Simulation summary

La1 Mg1 Pd1 Si2 (100) surface (space group #119), slab thickness = 6.3 Å by HSE06 → calculated band gap 0.00 eV
H1 Lu1 O1 S1 (space group #11) by HSE06 → calculated band gap 3.80 eV